Calculated properties

With PBE, we obtain for a two-dimensional crystal of AsSbSe2Te (remark: doubtful) an IP of 5.53 eV.
With PBE, we obtain for a two-dimensional crystal of PbO an IP of 4.48 eV.
With PBEsol, we obtain for a two-dimensional crystal of AlSe (uniaxial Δa/a0 = +1.5%, with a the shortest lattice vector) an IP of 5.12 eV.
With HSE06@PBE, we obtain for a two-dimensional crystal of HfZrSe4 (in-plane strain: +3%, biaxial) an IP of 6.19 eV.
Calculations on a two-dimensional crystal of WMoO6 (+1.5% uniaxial strain along the shortest lattice vector, other dimensions fixed) with revTPSS (remark: doubtful) yield an IP of 8.11 eV.
Calculations on a two-dimensional crystal of GeCrTe3 with PW91 yield an IP of 4.99 eV.
With r2SCAN+SOC, we obtain for a two-dimensional crystal of SiF4 an IP of 11.24 eV.
With MS2, we obtain for a two-dimensional crystal of BiSbS3 an IP of 6.04 eV.
Calculations on a sheet of ZnTeMoO6 with BLYP yield an IP of 7.73 eV.
With PBE, we obtain for a two-dimensional crystal of GeTaVS6 (uniaxial ΔL/L0 = +3% along the in-plane direction orthogonal to a shortest lattice vector) an IP of 5.73 eV.
With LDA, we obtain for a two-dimensional crystal of WMoS3Se (εyy = +1.6%, other strain components zero, y in-plane and ⊥ shortest lattice vector) (remark: doubtful) an IP of 6.07 eV.
With PBE, we obtain for a two-dimensional crystal of Zr2S2SeTe (in-plane strain: +1.5%, biaxial) an IP of 5.14 eV.
Calculations on a sheet of AlN with SCAN yield an IP of 5.57 eV.
With r²SCAN, we obtain for a two-dimensional crystal of InGaSe2 (in-plane strain: -1.5%, biaxial) (remark: doubtful) an IP of 6.33 eV.
With HSE06@PBE, we obtain for a two-dimensional crystal of WMoTe4 an IP of 4.88 eV.
Calculations on a sheet of ScBiSb2S6 with HSE06 (remark: doubtful) yield an IP of 6.59 eV.
Calculations on a sheet of Bi3GaSe3Te3 (on the lattice of Bi3SbSe3Te3) with PBE yield an IP of 5.52 eV.
With PBEsol, we obtain for a two-dimensional crystal of NiIBr (in-plane strain: +4%, biaxial) (remark: doubtful) an IP of 5.28 eV.
With HSE06@PBE, we obtain for a sheet of H4MgCdO4 (+1% biaxial strain in its plane) an IP of 5.59 eV.
Calculations on a two-dimensional crystal of PbCl2 with HSE03 yield an IP of 7.82 eV.
With HSEsol, we obtain for a sheet of As4Se4BrClI2 an IP of 5.88 eV.
Calculations on a sheet of GeBi2Te4 (+2% biaxial strain in its plane) with HSE06 (remark: doubtful: the step to a band edge, which was taken from another method's bands, may not hold here) yield an IP of 4.99 eV.
With HSE06, we obtain for a two-dimensional crystal of SbCl3 an IP of 7.70 eV.
Calculations on a sheet of WS2 (+1.6% uniaxial strain in its plane, at right angles to a shortest lattice vector) with PBE yield an IP of 5.69 eV.
With PBE, we obtain for a two-dimensional crystal of Cr2F3Cl3 (εyy = +2.4%, other strain components zero, y in-plane and ⊥ shortest lattice vector) (remark: doubtful) an IP of 6.34 eV.
Calculations on a sheet of MoSSe (+0.5% biaxial strain in its plane) with PBE (remark: doubtful) yield an IP of 6.00 eV.
Calculations on a sheet of WSSe (-2% biaxial strain in its plane) with PBEsol (remark: doubtful) yield an IP of 4.97 eV.
With r²SCAN, we obtain for a two-dimensional crystal of BiSbSeTe2 an IP of 5.25 eV.
Calculations on a two-dimensional crystal of Sb2Se2Te (in-plane strain: +1.6%, biaxial) with HSE06@PBE (remark: doubtful) yield an IP of 5.71 eV.
Calculations on a sheet of MoW3S2Se6 (+1% biaxial strain in its plane) with PBE (remark: doubtful) yield an IP of 5.44 eV.
With PBE, we obtain for a sheet of Zr3Se5S an IP of 5.72 eV.
With PBE, we obtain for a two-dimensional crystal of PbCdBr4 an IP of 6.78 eV.